An ultrathin sheet of WMoS2Se2 (space group Pm, monoclinic) (1 ML) was studied in r2SCAN+D3(BJ), where its electron affinity equals 4.0 eV.
Li4SrSe2I2 (space group P4/mmm, tetragonal) was studied in PBEsol, where its a-axis lattice constant equals 4.686 Å and its unit-cell edge length c equals 11.26 Å.
Within vdW-DF2, neutral H in an interstitial position in ZnV2O6 (space group C2, monoclinic) (cell size N_atoms = 36) is found to have a total spin magnetic moment of the cell of 1 Bohr magnetons and a largest single-site spin moment (m_max) of 0.912 Bohr magnetons.
a MgMnS2(010) slab (space group Cm, monoclinic) (film thickness 5.5 Å) was studied in PBE (remark: not the ground state), where its ionization energy equals 4.4 eV.
Within PBE, a C-for-H substitution in BaGa2H2 (space group P-3m1, trigonal) (substituted fraction x = 1/12) (remark: doubtful) is found to have a density of states within about 0.4 eV of the Fermi energy of 0.193 states/eV per atom.
Within PBE, Mg2La12InPb (space group P1, triclinic) is found to have a cell volume per atom of 34 Å³ per atom.
Within PBEsol, a Br-for-S substitution (next to 3 Sb) in a sheet of Bi2Sb2S3Te3 (substituted fraction x = 1/6) is found to have an E_vac − EF of 4.5 eV.
L10 PdPt (space group P4/mmm, tetragonal) was studied in SevenNet-0 (machine-learned potential), where its cell volume per atom equals 16 Å³ per atom.